DFT results

Compound	Symmetry	System	Theory	Remark	Substitution energy E_sub [eV]
ZnSc2O4	Fd-3m, #227	point defect Ga_Zn, 1/4 substitution	DFT-r2SCAN	-	1.2
ordered AlAs0.5Sb0.5	I-42d, #122	point defect Ga_Al, 1/20 substitution	SevenNet-0 (machine-learned potential)	-	0.1
Ru3Sn7	Im-3m	Si substituting for Sn (7-fold site), 1 in 28	r²SCAN+D3(BJ)-ATM	-	0.1
Pd6ZrSc	P4/mmm, #123	point defect Ti_Zr, 1/4 substitution	DFT-HSE06	doubtful: it includes the strain energy of another functional's geometry	1.1
InTl2YBr6	R3, #146	point defect Pb_Tl (site 2 of 2), 1/6 substitution	DFT-HSE06	doubtful: it includes the strain energy of another functional's geometry	2.0
TlSr2SbO6	R-3, #148	point defect Pb_Tl, 1/4 substitution	DFT-r2SCAN	-	-0.3
Hg3Zn2Te5	Cm	Se substituting for Te (site 4 of 5), 1 in 15	DFT-HSE06	-	-0.1
Zr5Pb3Sn	P63/mcm	In substituting for Sn, 1 in 4	PET-OMat-S (machine-learned potential)	-	0.5
TiZr4HfN6	P3m1, #156	point defect Se_N (site 1 of 6), 1/18 substitution	r²SCAN+rVV10	-	3.6
ScTeS	Cmcm, #63	point defect I_Te, 1/12 substitution	DFT-r2SCAN	-	-0.1
Cr3Si-type Mo3Si	-	point defect Pb_Si, 1/8 substitution	vdW-DF-cx	doubtful: it includes the strain energy of another functional's geometry	3.5
IrBa2O4	I4/mmm, #139	point defect Fe_Ir, 1/5 substitution	DFT-HSE06	doubtful: the cells may be in different spin or electronic states, so their differences needn't come from the stated change	-4.1
In5Ga3Se8	Pm	S substituting for Se (site 8 of 8), 1 in 16	r²SCAN+D3(BJ)	-	-0.2
Rb2K2HgP2	R-3m	As substituting for P, 1 in 8	SevenNet-0+D3(BJ) (machine-learned potential)	-	-0.2
ZnAuTi4	P4/mmm, #123	point defect Zr_Ti (next to 8 Ti and 4 Zn), 1/16 substitution	N12	-	0.1
B1 ScS	-	point defect Mg_Sc, 1/16 substitution	PET-OMat-S (machine-learned potential)	-	1.1
B1 InP	-	point defect Cl_P, 1/16 substitution	MACE-MPA-0 (machine-learned potential)	-	-2.0
GaIr3Sc2	P-3m1, #164	point defect In_Ga, 1/6 substitution	DFT-PBEsol	-	0.7
TaIrGe	F-43m	Pt substituting for Ir, 1 in 8	optB88-vdW	doubtful: it includes the strain energy of another functional's geometry	1.1
altaite (PbTe)	-	vanadium on the Pb site, 1/16 substitution	DFT-r2SCAN	-	0.6
AlIn5As4Sb2	P1, #1	point defect Bi_Sb (next to 1 Al and 3 In), 1/4 substitution	r²SCAN+SOC	doubtful: it includes the strain energy of another functional's geometry	0.6
SnNiPdZr	F-43m, #216	point defect Nb_Zr, 1/8 substitution	SOGGA	doubtful: it includes the strain energy of another functional's geometry	1.4
Mg2Sc3MnS8	R-3m	Bi substituting for Mg, 1 in 4	DFT-PBEsol	-	2.7
ordered In0.75Ga0.25Se	P-1, #2	point defect Si_In (site 3 of 3), 1/12 substitution	vdW-DF-C09	doubtful: it includes the strain energy of another functional's geometry	1.3
tetragonal spinel Rh2NiO4	-	point defect As_O, 1/16 substitution	DFT-r2SCAN	doubtful: the reference from which the result counts may be unsound	2.0
Sc5SiS5	C2/m, #12	point defect Lu_Sc (site 1 of 3), 1/20 substitution	DFT-r2SCAN	-	-0.1
Ba3CaTa2O9	P-3m1	W substituting for Ta, 1 in 6	DFT-r2SCAN	-	3.6
Hf2ZrTiS8	P1	As substituting for S (site 8 of 8), 1 in 16	vdW-DF2	doubtful: it includes the strain energy of another functional's geometry	3.0
TaGaO4	Cmmm, #65	point defect F_O (next to 1 Ga and 2 Ta), 1/16 substitution	DFT-PBEsol	-	0.3
InIr4La2As3	P-4m2, #115	point defect Ge_As (8-fold site), 1/12 substitution	r²SCAN+SOC	doubtful: it includes the strain energy of another functional's geometry	0.0
In2CoZr6	P-62m, #189	point defect Ta_Zr (13-fold site), 1/18 substitution	r²SCAN+SOC	-	1.0
InHg10Ba3	C2/m, #12	point defect Sn_Hg (10-fold site), 1/20 substitution	BEEF-vdW	doubtful: it includes the strain energy of another functional's geometry	-0.1